Calculated properties

formula	case	theory	remark	O 1s core-level shift (CLS) from the mean O binding energy in the pristine film [eV]
InGaZnO<sub>4</sub> in a low-density amorphous state at 5.24 g/cm³	O atom (neighbours Ga at 1.86 Å (which has 4 O), Ga at 1.87 Å (4 O), In at 2.23 Å (5 O)), defect-free, quenched sample 3	HSE06 ΔSCF on r2SCAN geometries	not checked against measurements; a learned potential made the glass	0.53